DFT results

Formula, Symmetry, Case, Functional, "Nearest-neighbor distance of S in bulk, q = +1 [Å]", "net charge on the sulfur atom from Löwdin population analysis, for the bulk defect with total charge +1 [e]"
gallium antimonide, F-43m, "S_Sb substitutional defect at a 90° Shockley partial with Ga core, Burgers vector 1/6⟨112⟩, line along ⟨110⟩, glide plane (111), core structure: glide set, with the double-period reconstruction, one defect per 17.3 Å of line", r²SCAN, 2.54, -0.11